MgAu2Sn(110) surface (space group #225), 4.8 Å slab | r²SCAN+SOC | vacuum work function: 4.22 eV